{"formula": "Nb2KCsO6", "sg": "R3m", "xc": "HSE06", "remark": "doubtful: the cell and its end members may not have kept one structure", "mixing energy relative to KNbO3 and CsNbO3 in the R3m structure [meV per atom]": 25.94}